Calculated properties

crystal, case, theory, remark, shortest F_ads–Hf_surf bond distance [Å]
"atomic F adsorbed on aminated monoclinic HfO2(001), with 3.8 bridging NH2 and 3.8 bridging OH per nm²", coverage 0.95 per nm², r²SCAN+rVV10, "the surface is metastable, as it has a lower form; a bond of the surface opens", 2.13